We ran rev-vdW-DF2 on SiI3N(CH3)2 surface species on a TaSi2(10-12) slab with silicon termination and found that its zero-point energy change on adsorption is 0.02 eV, its net Bader charge on the adsorbate is 0.01 e, its work function change on adsorption (one adsorbate per 1.53 nm²) is -0.67 eV and its highest harmonic wavenumber of the adsorbate is 3026 cm-1. We ran rev-vdW-DF2 on an HEtCp molecule adsorbed on the (10-11) surface of ruthenium (EtCpH: 1-ethylcyclopentadiene) and found that its zero-point energy change on adsorption is -0.1 eV, its net Bader charge on the adsorbate is -0.54 e, its work function change on adsorption (one adsorbate per 0.93 nm²) is -1.23 eV and its highest harmonic wavenumber of the adsorbate is 3045 cm-1. When SiH2Br2 adsorbed on Si-terminated tetragonal WSi2(112) is calculated with rev-vdW-DF2, the zero-point energy change on adsorption is 0.01 eV, the net Bader charge on the adsorbate is -0.01 e, the work function change on adsorption (one adsorbate per 1.24 nm²) is -0.20 eV and the highest harmonic wavenumber of the adsorbate is 2204 cm-1. We ran rev-vdW-DF2 on AlH(CH3)Cl on Al/Sc-terminated Al3Sc(111) (remark: some starts fell apart, so it may be short-lived) and found that its zero-point energy change on adsorption is 0.03 eV, its work function change on adsorption (one adsorbate per 1.16 nm²) is 0.03 eV and its highest harmonic wavenumber of the adsorbate is 3018 cm-1. When N2O on the (111) surface of nickel is calculated with rev-vdW-DF2, the zero-point energy change on adsorption is -0.03 eV, the net Bader charge on the adsorbate is -1.04 e, the work function change on adsorption (one adsorbate per 0.85 nm²) is 0.43 eV and the highest harmonic wavenumber of the adsorbate is 1003 cm-1. When Al(CH3)F2 on the (321) surface of molybdenum is calculated with rev-vdW-DF2, the zero-point energy change on adsorption is 0 eV, the net Bader charge on the adsorbate is -0.47 e, the work function change on adsorption (one adsorbate per 1.11 nm²) is 0.23 eV and the highest harmonic wavenumber of the adsorbate is 2993 cm-1. When CH3CHCH2 adsorbed on Al/Ni-terminated NiAl(110) is calculated with rev-vdW-DF2, the zero-point energy change on adsorption is 0.03 eV, the net Bader charge on the adsorbate is -0.21 e, the work function change on adsorption (one adsorbate per 0.94 nm²) is -0.66 eV and the highest harmonic wavenumber of the adsorbate is 3067 cm-1. We ran rev-vdW-DF2 on CH3CHCH2 adsorbed on Si-terminated C54-TiSi2(111) and found that its zero-point energy change on adsorption is 0.03 eV, its net Bader charge on the adsorbate is -1.18 e, its work function change on adsorption (one adsorbate per 1.36 nm²) is -0.35 eV and its highest harmonic wavenumber of the adsorbate is 3003 cm-1. We ran rev-vdW-DF2 on SiI3OH surface species on a Mo5Si3(110) slab with silicon termination and found that its zero-point energy change on adsorption is 0 eV, its net Bader charge on the adsorbate is -0.02 e, its work function change on adsorption (one adsorbate per 1.01 nm²) is -0.57 eV and its highest harmonic wavenumber of the adsorbate is 3204 cm-1. When Al(Me-amd)(CH3)2 adsorbed on Cu(111) (Me-amd: N,N'-dimethylacetamidinate) is calculated with rev-vdW-DF2, the zero-point energy change on adsorption is 0.04 eV, the net Bader charge on the adsorbate is 0.06 e, the work function change on adsorption (one adsorbate per 0.9 nm²) is -1.20 eV and the highest harmonic wavenumber of the adsorbate is 3079 cm-1. We ran rev-vdW-DF2 on CH3CH2CH2CH3 on the (111) surface of iridium and found that its zero-point energy change on adsorption is -0.05 eV, its net Bader charge on the adsorbate is 0.03 e, its work function change on adsorption (one adsorbate per 1.03 nm²) is -0.60 eV and its highest harmonic wavenumber of the adsorbate is 3007 cm-1. We ran rev-vdW-DF2 on Si2H6 on the (110) surface of tungsten (remark: an adsorbate has partly split) and found that its zero-point energy change on adsorption is -0.06 eV, its net Bader charge on the adsorbate is -1.01 e, its work function change on adsorption (one adsorbate per 1.14 nm²) is -0.34 eV and its highest harmonic wavenumber of the adsorbate is 2151 cm-1. We ran rev-vdW-DF2 on SiF4 on Si/Ti-terminated Ti5Si3(0001) (remark: the program warned about an electronic state) and found that its zero-point energy change on adsorption is -0.02 eV, its net Bader charge on the adsorbate is -1.25 e, its work function change on adsorption (one adsorbate per 1.44 nm²) is 0.54 eV and its highest harmonic wavenumber of the adsorbate is 859 cm-1. We ran rev-vdW-DF2 on AlCpCl2 adsorbed on Al/Co-terminated CoAl(110) and found that its zero-point energy change on adsorption is -0.04 eV, its net Bader charge on the adsorbate is -0.79 e, its work function change on adsorption (one adsorbate per 0.91 nm²) is -0.02 eV and its highest harmonic wavenumber of the adsorbate is 3052 cm-1. When TaI3 surface species on an Al3Ta(110) slab with aluminum termination is calculated with rev-vdW-DF2, the zero-point energy change on adsorption is 0.02 eV, the net Bader charge on the adsorbate is -1.19 e, the work function change on adsorption (one adsorbate per 1.4 nm²) is 0.55 eV and the highest harmonic wavenumber of the adsorbate is 162 cm-1. We ran rev-vdW-DF2 on adsorbed CH3Cl on the silicon-terminated (210) surface of HfSi (indexed with b < c < a) and found that its zero-point energy change on adsorption is 0.03 eV, its net Bader charge on the adsorbate is -0.05 e, its work function change on adsorption (one adsorbate per 1.07 nm²) is -0.64 eV and its highest harmonic wavenumber of the adsorbate is 3087 cm-1. We ran rev-vdW-DF2 on CH3CHO on Ni/Si-terminated NiSi(111) and found that its zero-point energy change on adsorption is 0.08 eV, its net Bader charge on the adsorbate is -1.33 e, its work function change on adsorption (one adsorbate per 1.16 nm²) is -0.21 eV and its highest harmonic wavenumber of the adsorbate is 3010 cm-1. We ran rev-vdW-DF2 on Al(C2H5)3 on Al/Ir-terminated IrAl(110) (remark: a bond is so stretched that an adsorbate may be little more than its pieces; some starts fell apart, so it may be short-lived) and found that its zero-point energy change on adsorption is 0.04 eV, its net Bader charge on the adsorbate is 0.40 e, its work function change on adsorption (one adsorbate per 1.02 nm²) is -0.43 eV and its highest harmonic wavenumber of the adsorbate is 3000 cm-1. We ran rev-vdW-DF2 on CO surface species on a NiSi2(111) slab with silicon termination and found that its zero-point energy change on adsorption is 0.05 eV, its net Bader charge on the adsorbate is -0.50 e, its work function change on adsorption (one adsorbate per 1.15 nm²) is -0.01 eV and its highest harmonic wavenumber of the adsorbate is 1951 cm-1. We ran rev-vdW-DF2 on Al(C2H5)2I adsorbed on Al-terminated theta-CuAl2(001) and found that its zero-point energy change on adsorption is 0 eV, its net Bader charge on the adsorbate is -0.40 e, its work function change on adsorption (one adsorbate per 1.46 nm²) is 0.11 eV and its highest harmonic wavenumber of the adsorbate is 2989 cm-1. When CH3CCH on the (0001) surface of cobalt is calculated with rev-vdW-DF2, the zero-point energy change on adsorption is 0.03 eV, the net Bader charge on the adsorbate is -0.68 e, the work function change on adsorption (one adsorbate per 0.85 nm²) is -0.67 eV and the highest harmonic wavenumber of the adsorbate is 2993 cm-1. When Al(hfac)(CH3)2 adsorbed on Rh(111) (hfac: hexafluoroacetylacetonate) is calculated with rev-vdW-DF2 (remark: a bond is so stretched that an adsorbate may be little more than its pieces; some starts fell apart, so it may be short-lived), the zero-point energy change on adsorption is -0.07 eV, the net Bader charge on the adsorbate is -0.31 e, the work function change on adsorption (one adsorbate per 1.57 nm²) is -0.08 eV and the highest harmonic wavenumber of the adsorbate is 3059 cm-1. When adsorbed C2H6 on the Si-terminated (011) surface of MnP-type RhSi (axis convention b < a < c) is calculated with rev-vdW-DF2, the zero-point energy change on adsorption is 0 eV, the net Bader charge on the adsorbate is -0.03 e, the work function change on adsorption (one adsorbate per 1.58 nm²) is -0.10 eV and the highest harmonic wavenumber of the adsorbate is 3004 cm-1. When Mo(N(CH3)2)4 adsorbed on Si-terminated tetragonal MoSi2(112) is calculated with rev-vdW-DF2 (remark: some starts fell apart, so it may be short-lived), the zero-point energy change on adsorption is 0.09 eV, the net Bader charge on the adsorbate is 0.00 e, the work function change on adsorption (one adsorbate per 1.65 nm²) is -1.41 eV and the highest harmonic wavenumber of the adsorbate is 3043 cm-1. When MoF4 surface species on a Mo3Si(110) slab with silicon termination is calculated with rev-vdW-DF2 (remark: a bond is so stretched that an adsorbate may be little more than its pieces), the zero-point energy change on adsorption is 0.05 eV, the net Bader charge on the adsorbate is -1.98 e, the work function change on adsorption (one adsorbate per 1.35 nm²) is 0.79 eV and the highest harmonic wavenumber of the adsorbate is 608 cm-1. When SiH2Cl2 on Co/Si-terminated CoSi2(110) is calculated with rev-vdW-DF2 (remark: some starts fell apart, so it may be short-lived), the zero-point energy change on adsorption is 0.01 eV, the net Bader charge on the adsorbate is -0.01 e, the work function change on adsorption (one adsorbate per 1.21 nm²) is -0.18 eV and the highest harmonic wavenumber of the adsorbate is 2229 cm-1. We ran rev-vdW-DF2 on C2H4 adsorbed on Si-terminated ZrSi2(021) (axes c < a < b) and found that its zero-point energy change on adsorption is 0.03 eV, its net Bader charge on the adsorbate is -1.20 e, its work function change on adsorption (one adsorbate per 0.92 nm²) is -0.66 eV and its highest harmonic wavenumber of the adsorbate is 2966 cm-1. We ran rev-vdW-DF2 on Al(CH3CH(CH2)CH3)2(Me-amd) adsorbed on Al-terminated RuAl(100) (Me-amd: N,N'-dimethylacetamidinate) and found that its zero-point energy change on adsorption is 0.02 eV, its net Bader charge on the adsorbate is -0.71 e, its work function change on adsorption (one adsorbate per 1.61 nm²) is -0.58 eV and its highest harmonic wavenumber of the adsorbate is 3053 cm-1. We ran rev-vdW-DF2 on cyclo[CH2CH2CH2CH2CH2](ads) on NbSi2(10-12), Si-terminated and found that its zero-point energy change on adsorption is 0 eV, its net Bader charge on the adsorbate is -0.06 e, its work function change on adsorption (one adsorbate per 1.53 nm²) is -0.12 eV and its highest harmonic wavenumber of the adsorbate is 2992 cm-1. We ran rev-vdW-DF2 on chd adsorbed on Si-terminated TiSi(210) (axes b < c < a) (chd: 1,3-cyclohexadiene) and found that its zero-point energy change on adsorption is 0.01 eV, its net Bader charge on the adsorbate is -1.02 e, its work function change on adsorption (one adsorbate per 0.97 nm²) is -0.61 eV and its highest harmonic wavenumber of the adsorbate is 3082 cm-1. When adsorbed Al(CH3CH(CH2)CH3)2Cl on the Al-terminated (110) surface of γ-TiAl is calculated with rev-vdW-DF2 (remark: some starts fell apart, so it may be short-lived), the zero-point energy change on adsorption is -0.01 eV, the net Bader charge on the adsorbate is -0.98 e, the work function change on adsorption (one adsorbate per 1.83 nm²) is -0.01 eV and the highest harmonic wavenumber of the adsorbate is 3023 cm-1. When Al(CH3)2F on Al/Rh-terminated RhAl(110) is calculated with rev-vdW-DF2, the zero-point energy change on adsorption is 0.03 eV, the net Bader charge on the adsorbate is 0.10 e, the work function change on adsorption (one adsorbate per 1.01 nm²) is -0.22 eV and the highest harmonic wavenumber of the adsorbate is 3014 cm-1.